Task: estimate the BEEF-vdW result for a (001)-oriented surface of C₃MoTi₃ (space group No. 63) (8.6 Å thin film).
Answer: WF 4.39 eV

Q: What does HSE06 hybrid DFT give for Cl₆IrMn (space group No. 5) (remark: doubtful: it includes the strain energy of another functional's geometry)?
A: The E_f is -0.90 eV/atom.